First-principles data

## VGeO4 in I41md, (110) surface, 4.4 Å film
LDA+U results
remark: doubtful: it includes the strain energy of another functional's geometry
surface formation energy: 1.58 J/m^2

## Au in Fm-3m, Zr substituting for Au, 1 in 27
HSE06 results
DOS within ~0.4 eV of EF: 0.316 states/eV per atom